- ScMnAl₂Si₂(101̄2) surface [#194]: r2SCAN surface energy 1.61 J m⁻²
- NiPd₂(012) surface [#62]: r2SCAN surface energy 1.69 J m⁻²
- TiCrMnC [P4/nmm], (110) surface: PBEsol surface energy 2.45 J m⁻²
- Cu₂NiCl₆(001) surface [#12]: r2SCAN+U surface energy 0.02 J m⁻²
- Li₂Fe₂Ru₂O₉(101̄1) surface [#165]: r2SCAN surface energy 1.22 J m⁻²
- spinel Lu₂MgSe₄(111) surface: r2SCAN surface energy 0.76 J m⁻²
- LuTaOs₄Sn₂(100) surface [#123]: r2SCAN surface energy 2.14 J m⁻²
- CsFeMoO₅(210) surface [#33]: r2SCAN surface energy 0.35 J m⁻²
- BaCuTeF(101) surface [#129]: r2SCAN surface energy 0.40 J m⁻²
- Y3MnFe2C6 [Amm2], (302) surface: r2SCAN surface energy 1.66 J m⁻²
- γ-Ni₂SiO₄(210) surface: r2SCAN+U (remark: may be polar) surface energy 1.86 J m⁻²
- Sr2Fe3RuSi4 [P1], (1-12) surface: r2SCAN surface energy 1.19 J m⁻²
- AgCuI₂(111) surface [#122]: r2SCAN+rVV10 surface energy 0.22 J m⁻²
- AlW₃N₅(010) surface [#31]: r2SCAN surface energy 2.05 J m⁻²
- RbK2LiGe3Si [P212121], (011) surface: r2SCAN (remark: perhaps lowered by a distortion) surface energy 0.35 J m⁻²
- Mg₃Fe₁₂Ni₈B₆(110) surface [#225]: r2SCAN surface energy 2.28 J m⁻²